Simulation summary

CsSbH2Cl8 (P-1, #2) / r²SCAN+rVV10 with HSE06 band edges (remark: only lower bounds) / n-type pinning energy below the conduction band minimum 0.30 eV
C6H6N4O3Pb (P-1) / r²SCAN+rVV10 with HSE06 band edges / n-type pinning energy below the conduction band minimum 1.66 eV
Ag7PS6 (P213) / r²SCAN with HSE06 band edges / n-type pinning energy below the conduction band minimum 0.58 eV
Li2C6H4O8S2·2H2O (P-1, #2) / r²SCAN+rVV10 with HSE06 band edges (remark: only lower bounds) / n-type pinning energy below the conduction band minimum 1.72 eV
bismuth disulfide (C2/m, #12) / r²SCAN+rVV10 with HSE06 band edges (remark: only lower bounds) / n-type pinning energy below the conduction band minimum 0.48 eV
LaSb3O9 (Cmcm, #63) / r²SCAN with HSE06 band edges (remark: only lower bounds) / n-type pinning energy below the conduction band minimum -0.34 eV
CdCsAsSe3 (P2_1/c, #14) / r²SCAN+rVV10 with HSE06 band edges / n-type pinning energy below the conduction band minimum 0.85 eV
BaCu2O2 (I41/amd) / r²SCAN with HSE06 band edges / n-type pinning energy below the conduction band minimum 1.03 eV
high-temperature barium metasilicate / r²SCAN with HSE06 band edges (remark: only lower bounds) / n-type pinning energy below the conduction band minimum 0.78 eV
Al3DyCl12 (P3_112, #151) / r²SCAN+rVV10 with HSE06 band edges (remark: only lower bounds) / n-type pinning energy below the conduction band minimum 1.17 eV
C9H8O4S (P-1) / r²SCAN+rVV10 with HSE06 band edges / n-type pinning energy below the conduction band minimum 0.74 eV
AgC3N2H6S (P-1, #2) / r²SCAN+rVV10 with HSE06 band edges / n-type pinning energy below the conduction band minimum 1.94 eV
hexaindium heptasulfide (P2_1/m, #11) / r²SCAN with HSE06 band edges / n-type pinning energy below the conduction band minimum 0.62 eV
scrutinyite (plumbic oxide) / r²SCAN with HSE06 band edges / n-type pinning energy below the conduction band minimum -3.19 eV
AgBSe2 (I-42d, #122) / r²SCAN with HSE06 band edges / n-type pinning energy below the conduction band minimum 2.06 eV
27R-carborundum (R3m, #160) / r²SCAN with HSE06 band edges (remark: only lower bounds) / n-type pinning energy below the conduction band minimum -1.55 eV
lithium caesium sulphate (Pnma, #62) / r²SCAN with HSE06 band edges (remark: only lower bounds; The perfect crystal gains by a distortion that a defect or a carrier set off in another calculation, so it is probably unstable at 0 K, and these numbers are for the undistorted form) / n-type pinning energy below the conduction band minimum 1.95 eV
zirconium disulphide (P6_3mc, #186) / r²SCAN+rVV10 with HSE06 band edges / n-type pinning energy below the conduction band minimum -0.84 eV
Al4BaO7 (Pnma, #62) / r²SCAN with HSE06 band edges (remark: only lower bounds) / n-type pinning energy below the conduction band minimum -0.05 eV
C18H12Lu2O14 (P-1) / r²SCAN+rVV10 with HSE06 band edges (remark: only lower bounds) / n-type pinning energy below the conduction band minimum 0.25 eV
W2Ag3Na3O6F6 (R-3, #148) / r²SCAN with HSE06 band edges (remark: only lower bounds) / n-type pinning energy below the conduction band minimum 2.15 eV
ZnHg2S3 (Cmc2_1, #36) / r²SCAN with HSE06 band edges / n-type pinning energy below the conduction band minimum -0.48 eV
Hg2As3Br (C2/c, #15) / r²SCAN+rVV10 with HSE06 band edges / n-type pinning energy below the conduction band minimum 0.02 eV
Bi3Ag25O18 (P-3, #147) / r²SCAN with HSE06 band edges / n-type pinning energy below the conduction band minimum -0.14 eV